Q: What does DFT (r2SCAN) give for a neutral missing Ti atom (V_{Ti}) (next to 1 Sn and 11 Ti) in Ti8Sn [I4/mmm, No. 139] (27-atom host supercell)?
A: The electronic DOS in a window of about ±0.4 eV centered on the Fermi energy is 1.247 states/eV per atom.

Q: What does DFT (r2SCAN) give for Hf at the Nb position (Hf_{Nb}) (4-fold site) in Ba2Nb5O9 [P4/mmm, No. 123] (with 20% hafnium)?
A: The electronic DOS in a window of about ±0.4 eV centered on the Fermi energy is 0.239 states/eV per atom.

Task: estimate the MS-B86bl result for the (10-10) surface of Ag2CrO2 [P-3m1] (10.1 Å film) (remark: doubtful: it includes the strain energy of another functional's geometry).
Answer: surface energy γ 0.93 J/m²

Q: What does LAK give for neutral antisite Al on the As sublattice (Al_{As}) (site 6 of 6) in GaAl2As3 [Pm, No. 6] (24-atom host supercell) (remark: doubtful)?
A: The net magnetic moment of the simulation cell (spin only) is 0.126 Bohr magnetons and the maximum spin magnetic moment on a single atom is 0.012 Bohr magnetons.

Task: estimate the DFT (r2SCAN) result for Y2Ga6As3N5 [Amm2, No. 38].
Answer: mean atomic volume 16.3 Å^3/atom

Task: estimate the DFT (r2SCAN) result for Lu at the Sc position (Lu_{Sc}) in ScCu2O4 [C2/c, No. 15] (sublattice concentration 1/4) (remark: doubtful: the cells may differ in a second way, such as a distortion that only some of them made, so their differences needn't come from the stated change).
Answer: electronic DOS in a window of about ±0.4 eV centered on the Fermi energy 0.195 states/eV per atom, near-EF spin polarization 47.50 % and maximum spin magnetic moment on a single atom 0.574 Bohr magnetons

Q: What does optB88-vdW give for N at the O position (N_{O}) in NaO [P6_3/mmc, No. 194] (sublattice concentration 1/16)?
A: The net magnetic moment of the simulation cell (spin only) is 1.001 Bohr magnetons and the maximum spin magnetic moment on a single atom is 0.461 Bohr magnetons.

Q: What does DFT (PBEsol) give for Ti2Ge [I4/mcm, No. 140]?
A: The ΔHf is -0.63 eV per atom.

Q: What does TM give for Cu2HgGeS3Se [Cm, No. 8] (remark: doubtful: the gap is so narrow that the bands may be crossed or inverted)?
A: The calculated smallest direct gap is 0.140 eV.

Q: What does DFT (r2SCAN) give for MgZrRh [Pnma, No. 62]?
A: The lattice parameter a is 5.609 Å, the b is 4.732 Å, the unit-cell parameter c is 8.210 Å, the mass density is 6.657 g/cm^3, the nearest-neighbor distance averaged over all atoms is 2.667 Å and the minimum nearest-neighbour distance is 2.666 Å.

Q: What does DFT (LDA) give for the (100) surface of Zr4NiGe [I422] (6.5 Å film)?
A: The electronic DOS in a window of about ±0.2 eV centered on the Fermi energy is 1.210 states/eV per atom.

Task: estimate the optB88-vdW+U result for Sb at the Cu position (Sb_{Cu}) in CuMoO4-III (sublattice concentration 1/4) (remark: not the ground state).
Answer: net magnetic moment of the simulation cell (spin only) 0.000 Bohr magnetons and maximum spin magnetic moment on a single atom 0.000 Bohr magnetons